Computed values

Task: estimate the r²SCAN result for an O atom (bonded to 1 In and 2 Ga; 3.21 Å from the defect) at interstitial H (charge -1; as a hydroxyl; nearest metals Zn at 2.2 Å, Zn at 2.4 Å, In at 2.8 Å, Ga at 2.9 Å and Zn at 3.1 Å) in InGaZnO4 in the amorphous state (remark: not checked against measurements; a learned potential made the glass; metals trap two of the electrons, and in HSE06 such forms are almost never as stable as charge +1; includes a lasting rearrangement of the glass; without the cell's charged background, about 0.2 eV higher per unit of positive charge; with the core hole its sign may differ).
Answer: ΔEB(O 1s, initial state) with respect to the pristine-film O average 0.60 eV and initial-state contribution to the O 1s binding energy shift, referenced to the same atom with no defect present 0.60 eV